DD-PBE0 on HSE06 geometries gives the point defect Hg_Ge in argutite (GeO₂) (charge -1, spin 1/2, about D2h symmetry, nucleus: Ge with 6 O at 1.83 to 1.94 Å, 2.93 Å from the atom with the most spin, mean of 2 alike) an e²qQ/h of ⁷³Ge of -30.6 MHz and a Voronoi spin population of the atom of -0.002 electrons.
PBEsol on HSE06 geometries predicts that a nearest-neighbor Ge_Y–Oᵢ pair in cubic Y₂O₃ [Ia3̄] (charge 0, spin 1/2, on the Y site with 6 O at a mean 2.28 Å, about C1 symmetry, nucleus: Ge with 4 O at 1.75 to 1.81 Å, part of the defect, 3.83 Å from the atom with the most spin) (remark: this charge is never the stable one) has an e²qQ/h of ⁷³Ge of 27.3 MHz and a Voronoi spin population of the atom of 0.012 electrons.